Simulation summary

TPSS run on lead zirconium tin oxide (Pb2ZrSnO6) [P4/mmm, no. 123], at a pressure of 8 GPa finished: mean electron mass = 0.27 electron masses
PBEsol run on scandium yttrium aluminum oxide (ScYAl2O6) [R3, no. 146] (remark: doubtful) finished: mean electron mass = 3.02 electron masses
PBEsol run on NaSbTe2 [R-3m], +1.2% uniaxial strain along [0001] finished: mean electron mass = 0.13 electron masses
rev-vdW-DF2 run on molybdenum tungsten telluride (Mo3WTe8) [Imm2, no. 44], (010) in-plane biaxial strain of +2% (remark: doubtful) finished: mean electron mass = 0.80 electron masses